* Lu2S in P-3m1: r2SCAN formation energy per atom -1.4 eV per atom
* CeCl2F6 in C2, monoclinic: r2SCAN+rVV10 formation energy per atom -2.4 eV per atom
* α-strontium orthophosphate in R-3m, rhombohedral: r2SCAN+rVV10 formation energy per atom -3.2 eV per atom; vs observed: formation enthalpy -3.293 eV/atom (298 K)
* Nb5B3C in Cmcm, orthorhombic: r2SCAN formation energy per atom -0.7 eV per atom
* potassium trifluorostannate(II) in R3c, rhombohedral: rev-vdW-DF2 formation energy per atom -2.6 eV per atom
* CaSn2P2 in R-3m: r2SCAN+rVV10 formation energy per atom -0.6 eV per atom
* Ag2BaGeSe4 in I222, orthorhombic: r2SCAN formation energy per atom -0.9 eV per atom
* KPd3Si2 in Imma: r2SCAN formation energy per atom -0.6 eV per atom
* Hf2TiSb in Cmcm, orthorhombic: r2SCAN formation energy per atom -0.3 eV per atom
* AuTl2As in P6_3/mmc, hexagonal: PBEsol formation energy per atom 0.0 eV per atom
* Nb3ReCo2 in P4/mmm, tetragonal: r2SCAN formation energy per atom -0.2 eV per atom
* LuIr2BeB in P4/nmm, tetragonal: r2SCAN formation energy per atom -0.8 eV per atom